{"formula": "LaRu₂/AlGaN₂(101̄0) Schottky contact", "xc": "r²SCAN", "interfacial energy [J/m^2]": 0.58}